Simulation summary

The (010) face of monoclinic Ba₂SrAl₂As₄ [C2/m, monoclinic] (4.2-Å-thick slab) was studied in HSE12s, where its CBM depth below vacuum equals 1.95 eV. Within hybrid DFT (HSE06), the (001) surface of Tl2ZnF4 [I4/mmm] (6.9 Å film) is found to have a CBM depth below vacuum of 1.71 eV.